Calculated properties

w-BN
functional: GGA-PBEsol
static dielectric constant κ: 6.8
measured: BN (phase not stated): static permittivity = 7.1